Computed values

HSE06 predicts that the (1 1 0) surface of Hf4MgZn5 in P4/mmm (9.1 Å film) has a calculated VBM–CBM gap of 0.00 eV.
HSE12s gives the (010) surface of Ba2GeO2Te2 in P21/m (12.8 Å film) a calculated VBM–CBM gap of 2.11 eV.
HSE06 predicts that Au2BiInSn in P3m1 has a calculated VBM–CBM gap of 0.00 eV.
DD-RSH-CAM predicts that C3Ca3Te in P-6m2 has a calculated VBM–CBM gap of 1.75 eV.
HSE06 predicts that BaBi3Ti in P6_3/mmc has a calculated VBM–CBM gap of 0.00 eV.
PBEsol+DMFT gives PtRh4 in I4/m a calculated VBM–CBM gap of 0.00 eV.
HSE12s gives the (10-10) surface of AlLa2Pd6 in P-3m1 (5.0 Å film) a calculated VBM–CBM gap of 0.00 eV.
HSE06 gives BaCuNiP4 in I-4m2 a calculated VBM–CBM gap of 0.00 eV.